Relaxed structures from a DFT study of AlH(CH3) adsorbed on Al/Sc-terminated Al3Sc(111) precovered with 5.2 I per nm²

They can include metastable forms and reference structures, such as a clean host or a free molecule. Learned potentials proposed many of the starting structures, and made any amorphous part.

A slab (Al49CH4I6Sc16), relaxed in rev-vdW-DF2 with the first 32 atoms held:
76
Lattice="11.5808 0 0 -5.7904 10.0292 0 0 0 25" pbc="T T F"
Sc 0 0 6
Al 2.895 0 6
Sc 5.79 0 6
Al 8.686 0 6
Al -1.448 2.507 6
Al 1.448 2.507 6
Al 4.343 2.507 6
Al 7.238 2.507 6
Sc -2.895 5.015 6
Al 0 5.015 6
Sc 2.895 5.015 6
Al 5.79 5.015 6
Al -4.343 7.522 6
Al -1.448 7.522 6
Al 1.448 7.522 6
Al 4.343 7.522 6
Al 1.448 0.836 8.364
Al 4.343 0.836 8.364
Al 7.238 0.836 8.364
Al 10.133 0.836 8.364
Sc 0 3.343 8.364
Al 2.895 3.343 8.364
Sc 5.79 3.343 8.364
Al 8.686 3.343 8.364
Al -1.448 5.85 8.364
Al 1.448 5.85 8.364
Al 4.343 5.85 8.364
Al 7.238 5.85 8.364
Sc -2.895 8.358 8.364
Al 0 8.358 8.364
Sc 2.895 8.358 8.364
Al 5.79 8.358 8.364
Al 0.005 1.672 10.696
Al 5.786 1.655 10.714
Al 7.217 4.149 10.743
Al -1.445 4.194 10.701
Al -2.911 6.699 10.73
Sc 5.774 6.675 10.725
Al -4.358 9.178 10.721
Al -1.476 9.171 10.744
Al 1.439 9.209 10.701
Al 4.311 9.192 10.736
Sc 2.898 1.662 10.809
Sc 8.692 1.677 10.831
Al 1.447 4.181 10.819
Al 4.31 4.173 10.798
Sc 0.004 6.705 10.769
Al 2.885 6.667 10.792
Sc 11.55 0.014 13.085
Al 1.361 2.505 13.144
Al -1.334 2.589 13.061
Al -0.067 5.007 13.137
Al 5.808 4.98 13.076
Sc 8.675 5 13.075
Al -4.34 7.528 13.071
Al -1.468 7.503 13.096
Al 1.493 7.625 13.135
Al 4.33 7.572 13.068
Sc -0.025 10.013 13.109
Al 4.441 2.506 13.152
Al 7.162 2.478 13.216
Al -2.947 10.027 13.169
Al 2.817 9.989 13.237
Sc 2.89 5.039 13.367
H -3.141 9.953 14.906
Al -1.927 8.788 15.371
I 2.819 2.909 15.544
I 4.828 6.121 15.529
I 10.241 0.226 15.634
I 8.261 3.712 15.611
I 1 6.163 15.572
I 5.907 0.228 16.139
H -3.674 7.323 16.548
C -2.704 7.749 16.845
H -2.037 6.923 17.136
H -2.857 8.399 17.72

A slab (Al49CH4I6Sc16), relaxed in rev-vdW-DF2 with the first 32 atoms held:
76
Lattice="11.5808 0 0 -5.7904 10.0292 0 0 0 25" pbc="T T F"
Sc 0 0 6
Al 2.895 0 6
Sc 5.79 0 6
Al 8.686 0 6
Al -1.448 2.507 6
Al 1.448 2.507 6
Al 4.343 2.507 6
Al 7.238 2.507 6
Sc -2.895 5.015 6
Al 0 5.015 6
Sc 2.895 5.015 6
Al 5.79 5.015 6
Al -4.343 7.522 6
Al -1.448 7.522 6
Al 1.448 7.522 6
Al 4.343 7.522 6
Al 1.448 0.836 8.364
Al 4.343 0.836 8.364
Al 7.238 0.836 8.364
Al 10.133 0.836 8.364
Sc 0 3.343 8.364
Al 2.895 3.343 8.364
Sc 5.79 3.343 8.364
Al 8.686 3.343 8.364
Al -1.448 5.85 8.364
Al 1.448 5.85 8.364
Al 4.343 5.85 8.364
Al 7.238 5.85 8.364
Sc -2.895 8.358 8.364
Al 0 8.358 8.364
Sc 2.895 8.358 8.364
Al 5.79 8.358 8.364
Al 0.005 1.672 10.697
Al 5.786 1.655 10.713
Al 7.217 4.149 10.744
Al -1.445 4.194 10.701
Al -2.911 6.699 10.73
Sc 5.774 6.675 10.725
Al -4.358 9.178 10.722
Al -1.476 9.171 10.743
Al 1.439 9.209 10.701
Al 4.311 9.192 10.736
Sc 2.899 1.662 10.809
Sc 8.692 1.677 10.831
Al 1.446 4.18 10.819
Al 4.31 4.173 10.798
Sc 0.004 6.705 10.768
Al 2.884 6.667 10.792
Sc 11.55 0.015 13.085
Al 1.362 2.505 13.143
Al -1.334 2.589 13.062
Al -0.067 5.007 13.137
Al 5.808 4.98 13.076
Sc 8.674 5 13.076
Al -4.339 7.528 13.072
Al -1.469 7.503 13.095
Al 1.493 7.625 13.135
Al 4.33 7.573 13.069
Sc -0.025 10.013 13.108
Al 4.441 2.506 13.152
Al 7.162 2.478 13.217
Al -2.947 10.027 13.169
Al 2.817 9.989 13.238
Sc 2.89 5.039 13.366
H -3.144 9.952 14.906
Al -1.928 8.788 15.37
I 2.822 2.909 15.544
I 4.826 6.125 15.529
I 10.24 0.227 15.633
I 8.258 3.712 15.611
I 0.998 6.161 15.572
I 5.906 0.227 16.139
H -3.698 7.359 16.557
C -2.705 7.74 16.839
H -2.063 6.882 17.087
H -2.809 8.37 17.736

A slab (Al49CH4I6Sc16), relaxed in rev-vdW-DF2 with the first 32 atoms held:
76
Lattice="11.5808 0 0 -5.7904 10.0292 0 0 0 25" pbc="T T F"
Sc 0 0 6
Al 2.895 0 6
Sc 5.79 0 6
Al 8.686 0 6
Al -1.448 2.507 6
Al 1.448 2.507 6
Al 4.343 2.507 6
Al 7.238 2.507 6
Sc -2.895 5.015 6
Al 0 5.015 6
Sc 2.895 5.015 6
Al 5.79 5.015 6
Al -4.343 7.522 6
Al -1.448 7.522 6
Al 1.448 7.522 6
Al 4.343 7.522 6
Al 1.448 0.836 8.364
Al 4.343 0.836 8.364
Al 7.238 0.836 8.364
Al 10.133 0.836 8.364
Sc 0 3.343 8.364
Al 2.895 3.343 8.364
Sc 5.79 3.343 8.364
Al 8.686 3.343 8.364
Al -1.448 5.85 8.364
Al 1.448 5.85 8.364
Al 4.343 5.85 8.364
Al 7.238 5.85 8.364
Sc -2.895 8.358 8.364
Al 0 8.358 8.364
Sc 2.895 8.358 8.364
Al 5.79 8.358 8.364
Al 0.009 1.661 10.724
Al 5.77 1.688 10.726
Sc 8.69 1.715 10.729
Al -1.458 4.206 10.71
Al 7.261 4.185 10.719
Al -4.394 9.186 10.703
Al -1.439 9.185 10.684
Al 1.443 9.196 10.708
Sc 2.888 1.637 10.775
Al 1.468 4.176 10.801
Al 4.303 4.168 10.781
Sc 5.797 6.639 10.753
Al -2.886 6.715 10.817
Sc 0.017 6.682 10.816
Al 2.895 6.699 10.758
Al 4.296 9.171 10.768
Al 8.567 0.148 12.987
Al -1.363 2.579 13.022
Al 4.439 7.469 13.033
Al -2.915 9.883 13.015
Sc 5.76 0.017 13.072
Al 7.17 2.538 13.068
Al -0.017 4.939 13.138
Al 5.799 4.895 13.121
Al -4.349 7.584 13.114
Sc 5.69 10.012 13.146
Al 1.449 2.529 13.192
Al 4.296 2.542 13.198
Sc -2.888 5.022 13.169
Al -1.418 7.592 13.185
Al 1.488 7.659 13.156
Sc 2.886 5.048 13.307
H 9.703 0.141 14.354
Al 3.281 8.54 15.027
I 8.722 3.033 15.472
I -2.878 6.867 15.548
I 1.045 0.97 15.616
I 5.02 1.078 15.634
I 0.995 5.336 15.667
I 4.865 5.261 15.681
C 3.095 8.761 16.961
H 2.457 9.633 17.173
H 2.638 7.87 17.414
H 4.083 8.926 17.417

A slab (Al49CH4I6Sc16), relaxed in rev-vdW-DF2 with the first 32 atoms held:
76
Lattice="11.5808 0 0 -5.7904 10.0292 0 0 0 25" pbc="T T F"
Sc 0 0 6
Al 2.895 0 6
Sc 5.79 0 6
Al 8.686 0 6
Al -1.448 2.507 6
Al 1.448 2.507 6
Al 4.343 2.507 6
Al 7.238 2.507 6
Sc -2.895 5.015 6
Al 0 5.015 6
Sc 2.895 5.015 6
Al 5.79 5.015 6
Al -4.343 7.522 6
Al -1.448 7.522 6
Al 1.448 7.522 6
Al 4.343 7.522 6
Al 1.448 0.836 8.364
Al 4.343 0.836 8.364
Al 7.238 0.836 8.364
Al 10.133 0.836 8.364
Sc 0 3.343 8.364
Al 2.895 3.343 8.364
Sc 5.79 3.343 8.364
Al 8.686 3.343 8.364
Al -1.448 5.85 8.364
Al 1.448 5.85 8.364
Al 4.343 5.85 8.364
Al 7.238 5.85 8.364
Sc -2.895 8.358 8.364
Al 0 8.358 8.364
Sc 2.895 8.358 8.364
Al 5.79 8.358 8.364
Sc 8.705 1.64 10.729
Al 0 1.675 10.702
Al 5.805 1.667 10.712
Al 1.466 4.181 10.722
Al 4.323 4.169 10.719
Al -4.351 9.178 10.726
Al 1.429 9.192 10.679
Al 4.344 9.176 10.703
Sc 2.899 1.677 10.797
Al -1.477 4.202 10.773
Al 7.246 4.152 10.806
Al -2.914 6.695 10.767
Sc -0.008 6.69 10.816
Al 2.895 6.704 10.813
Sc 5.79 6.66 10.754
Al -1.474 9.177 10.758
Sc 5.795 0.008 13.102
Sc 11.545 0.031 13.058
Al 1.342 2.537 13.085
Al 4.451 2.525 13.114
Al 7.248 2.5 13.107
Al -1.463 2.56 13.107
Al 0.008 4.935 13.114
Al 5.757 4.936 13.1
Al -4.333 7.626 13.11
Al -1.482 7.617 13.141
Al 4.391 7.583 13.129
Al 2.85 9.942 13.074
Al 2.846 0.07 13.175
Sc 2.893 5.016 13.168
Al 1.452 7.609 13.156
Sc -2.908 5.045 13.296
H 2.683 0.115 14.893
Al -1.861 9.023 15.415
I 10.223 0.837 15.53
I 2.838 3.115 15.501
I 2.908 6.885 15.527
I 6.763 5.187 15.626
I -0.97 5.261 15.637
I 6.065 0.417 16.08
H -3.541 7.688 16.84
C -2.668 8.319 17.058
H -1.941 7.733 17.637
H -2.995 9.177 17.667

A slab (Al49CH4I6Sc16), relaxed in rev-vdW-DF2 with the first 32 atoms held:
76
Lattice="11.5808 0 0 -5.7904 10.0292 0 0 0 25" pbc="T T F"
Sc 0 0 6
Al 2.895 0 6
Sc 5.79 0 6
Al 8.686 0 6
Al -1.448 2.507 6
Al 1.448 2.507 6
Al 4.343 2.507 6
Al 7.238 2.507 6
Sc -2.895 5.015 6
Al 0 5.015 6
Sc 2.895 5.015 6
Al 5.79 5.015 6
Al -4.343 7.522 6
Al -1.448 7.522 6
Al 1.448 7.522 6
Al 4.343 7.522 6
Al 1.448 0.836 8.364
Al 4.343 0.836 8.364
Al 7.238 0.836 8.364
Al 10.133 0.836 8.364
Sc 0 3.343 8.364
Al 2.895 3.343 8.364
Sc 5.79 3.343 8.364
Al 8.686 3.343 8.364
Al -1.448 5.85 8.364
Al 1.448 5.85 8.364
Al 4.343 5.85 8.364
Al 7.238 5.85 8.364
Sc -2.895 8.358 8.364
Al 0 8.358 8.364
Sc 2.895 8.358 8.364
Al 5.79 8.358 8.364
Al -0.012 1.666 10.72
Al 5.78 1.666 10.707
Al -1.448 4.15 10.73
Al 7.226 4.176 10.713
Al -2.889 6.707 10.745
Sc 0.025 6.658 10.706
Al -4.351 9.192 10.705
Al 1.431 9.208 10.746
Al 4.332 9.209 10.715
Sc 2.885 1.687 10.754
Al 1.469 4.179 10.797
Al 4.338 4.196 10.793
Al 2.904 6.671 10.795
Sc 5.789 6.71 10.789
Al -1.481 9.168 10.758
Sc 8.674 1.671 10.856
Al 2.809 0.086 13.004
Al -1.317 7.387 13.022
Al 1.351 2.507 13.138
Al 4.403 2.548 13.087
Al 7.106 2.561 13.086
Al -0.022 4.936 13.062
Al 5.829 4.981 13.135
Sc 8.674 4.997 13.1
Al -4.325 7.539 13.111
Al 1.479 7.58 13.059
Al 4.289 7.62 13.137
Al -1.393 2.516 13.233
Sc -0.105 10.006 13.154
Sc 5.781 10.027 13.158
Al 2.885 9.977 13.263
Sc 2.905 5.034 13.363
H -1.895 10.028 14.401
Al -2.609 8.368 14.992
I 2.924 2.847 15.519
I 0.999 6.117 15.511
I 4.817 6.129 15.551
I 7.107 0.296 15.656
I 9.047 3.829 15.672
I 11.336 0.231 15.934
C -2.6 8.373 16.948
H -3.277 7.594 17.33
H -1.585 8.173 17.321
H -2.94 9.347 17.327

A slab (Al48I6Sc16), relaxed in rev-vdW-DF2 with the first 32 atoms held:
70
Lattice="11.5808 0 0 -5.7904 10.0292 0 0 0 25" pbc="T T F"
Sc 0 0 6
Al 2.895 0 6
Sc 5.79 0 6
Al 8.686 0 6
Al -1.448 2.507 6
Al 1.448 2.507 6
Al 4.343 2.507 6
Al 7.238 2.507 6
Sc -2.895 5.015 6
Al 0 5.015 6
Sc 2.895 5.015 6
Al 5.79 5.015 6
Al -4.343 7.522 6
Al -1.448 7.522 6
Al 1.448 7.522 6
Al 4.343 7.522 6
Al 1.448 0.836 8.364
Al 4.343 0.836 8.364
Al 7.238 0.836 8.364
Al 10.133 0.836 8.364
Sc 0 3.343 8.364
Al 2.895 3.343 8.364
Sc 5.79 3.343 8.364
Al 8.686 3.343 8.364
Al -1.448 5.85 8.364
Al 1.448 5.85 8.364
Al 4.343 5.85 8.364
Al 7.238 5.85 8.364
Sc -2.895 8.358 8.364
Al 0 8.358 8.364
Sc 2.895 8.358 8.364
Al 5.79 8.358 8.364
Al 0.007 1.675 10.704
Al 5.794 1.664 10.691
Al 7.211 4.149 10.736
Al -1.441 4.189 10.707
Al -2.912 6.675 10.704
Sc 5.783 6.683 10.745
Al -4.367 9.188 10.705
Al 1.439 9.208 10.69
Al 4.303 9.189 10.732
Sc 2.913 1.665 10.796
Sc 8.693 1.68 10.842
Al 1.445 4.179 10.826
Al 4.312 4.184 10.788
Sc 0.004 6.712 10.799
Al 2.887 6.662 10.79
Al -1.516 9.158 10.771
Sc -0.04 10.012 13.008
Sc 11.529 0.006 13.062
Al 4.451 2.514 13.132
Al -1.323 2.583 13.07
Al 5.805 4.97 13.07
Sc 8.658 4.975 13.066
Al -1.548 7.435 13.135
Al -4.327 7.546 13.12
Al 1.505 7.625 13.136
Al 4.32 7.567 13.075
Al -3.029 9.995 13.136
Al 1.384 2.459 13.181
Al -0.074 4.997 13.175
Al 7.147 2.44 13.265
Al 2.788 9.995 13.273
Sc 2.897 5.021 13.363
I 4.84 6.129 15.526
I -1.37 9.252 15.462
I 10.224 0.24 15.629
I 2.877 2.865 15.561
I 8.234 3.715 15.619
I 1.032 6.115 15.558
